Crystal & Space group & System & Theory & Remark & Result \\
\hline
HfTa$_{2}$Nb$_{2}$C$_{5}$ & R$\bar{3}$m & point defect W$_{Ta}$, 1 out of 8 & SevenNet-l3i5 (machine-learned potential) & - & energy of substitution 1.6 eV \\
Y3MnAl3Si2 & P-62m & - & r2SCAN meta-GGA & not the ground state & magnetic moment 0.3 μB per atom \\
Cd5Hg3Se2Te6 & Pmm2 & - & r²SCAN+D4 & - & calculated widest band gap in the vicinity of the Fermi level 0.278 eV; calculated energy gap between occupied and unoccupied states 0.278 eV \\
Mg4Zr4Pd3Pt5 & Cm & - & r2SCAN meta-GGA & - & DOS within ~0.4 eV of E$_{F}$ 0.546 states/eV per atom; energy of mixing ΔE$_{mix}$ (reference states: MgZrPd$_{2}$ and MgZrPt$_{2}$, both in space group P63/mmc) -17.08 meV/atom \\
HfPtNiZn & F-43m & Ti substituting for Hf, 12.5% Ti & r2SCAN meta-GGA & - & DOS within ~0.4 eV of E$_{F}$ 0.584 states/eV per atom \\
VO$_{2}$ & P$\bar{1}$ & (100) face, 9.2 Å thick & DFT (PBEsol) & - & surface energy γ 0.5 J/m2 \\
LiTl$_{2}$TiCl$_{6}$ & P$\bar{3}$m1 & - & DFT (PBEsol) & - & heat of formation -1.5 eV per atom \\
RhAsS & Pmn21 & (010) surface, 9.4 Å film & HISS & doubtful: it includes the strain energy of another functional's geometry & surface energy γ 2.2 J/m2 \\
Hf$_{2}$Cu$_{2}$Ga & P4/mbm & (100) face, 13.0 Å thick & HISS & - & work function Φ 3.5 eV \\
Hf$_{12}$Ir$_{3}$Pt & Fm$\bar{3}$ & - & r²SCAN-L & doubtful: it includes the strain energy of another functional's geometry & energy of mixing ΔE$_{mix}$ (reference states: Hf$_{3}$Pt and Hf$_{3}$Ir, both in space group Pm$\bar{3}$n) 0.205 meV/atom \\
La$_{4}$Zn$_{2}$In & R$\bar{3}$m & point defect In$_{La}$[0] (10-fold site), cell size N$_{atoms}$ = 28 & DFT (PBEsol) & - & avg. 1NN radial relaxation around the defect (+ outward, − inward) -0.153 Å; largest atomic shift in the host crystal 0.633 Å \\
Hf$_{5}$Ta$_{2}$C$_{7}$ & P$\bar{1}$ & point defect V$_{C}$[0] (next to 5 Hf and 1 Ta), 28-atom supercell, referenced to the pure elements & DFT (PBEsol) & - & ΔE$_{f}$ 1.3 eV \\
Ti2Co & - & (001) film, about 10 Å thick ({100} on the underlying cubic axes) & PBEsol+DMFT & - & calculated band gap 0.0 eV \\
MgY$_{2}$O$_{4}$ & Imma & point defect Zr$_{Y}$ (6-fold site), 1 out of 8 & HSE12 & - & calculated widest band gap in the vicinity of the Fermi level 5.459 eV; calculated energy gap between occupied and unoccupied states 0.000 eV \\
Rb4SeTe & R-3m & (11-20) surface, 8.7 Å film & HSE06 hybrid DFT & - & calculated direct band gap 2.161 eV \\
HfMo$_{2}$N$_{3}$ & P6$_{3}$22 & (10$\bar{1}$0) face, 13.0 Å thick & DFT (PBEsol) & doubtful: the differences between the cells may be largely numerical noise or rounding & work function Φ 3.5 eV \\
V$_{4}$C$_{3}$ & R$\bar{3}$m & (10$\bar{1}$1) face, 12.5 Å thick & DFT (PBEsol) & - & work function Φ 4.8 eV \\
CsRb$_{2}$Ag$_{3}$As$_{2}$ & R$\bar{3}$m & - & HSE06 hybrid DFT & - & V/N 32 Å^3/atom \\
WPd$_{7}$Pt & Imm2 & - & PET-OMAD-S (machine-learned potential) & - & B$_{0}$ 219 GPa \\
SbVO$_{4}$ & P2$_{1}$/c & (001) face, 5.2 Å thick & DFT (PBEsol) & not the ground state & VBM depth below vacuum 6.4 eV \\
Sb$_{3}$Se$_{2}$ & C2/m & - & SG4 & - & DOS within ~0.4 eV of E$_{F}$ 0.434 states/eV per atom \\
TiTaNb2Co8 & P-4m2 & neutral Nb-on-Co antisite (site 2 of 2), 24-atom cell, from the pure elements & DFT (PBEsol) & - & ΔE$_{f}$ 0.8 eV \\
InGa$_{5}$P$_{3}$Sb$_{3}$ & P1 & point defect V$_{Sb}$[0] (site 3 of 3), 24-atom supercell, referenced to the pure elements & HSE06 hybrid DFT & doubtful: it includes the strain energy of another functional's geometry & ΔE$_{f}$ 2.7 eV \\
Y4Ag & I4/m & neutral Ag interstitial, 25-atom cell, Ag-rich & MS0 & doubtful: it includes the strain energy of another functional's geometry & ΔE$_{f}$ 0.4 eV \\